Computed values

Calculations on FeRuP8 [P-1] (temperature: 300) with Boltzmann equation in PET-MAD, on a structure that the potential relaxed and DFT didn't yield a coherence fraction κC/κL at 300 K (MLIP, BTE) of 0.42 %, a 4-phonon scattering normalised by total scattering for heat-transporting modes at 300 K (phonon Boltzmann equation, MLFF) of 2.6 %, a phonon mean free path at which the normalized cumulative κL reaches 0.5 (BTE with an MLFF, T = 300 K) of 97.2 nm, a κph(300 K) along a from Boltzmann transport with a machine-learned force field of 24.75 W/m-K, a MLIP-based phonon thermal conductivity in the b direction at 300 K from Boltzmann transport theory of 23.38 W/m-K and a c-axis κ_lat at 300 K from Boltzmann transport with a machine-learned force field of 29.46 W/m-K.
Calculations on beta-Bi2O3 with r²SCANh yield a high-frequency relative permittivity of 5.36, a frequency of the lowest Γ-point optical mode of 31 cm-1 and a max. Gamma-point phonon frequency (incl. LO/TO splitting) of 669 cm-1.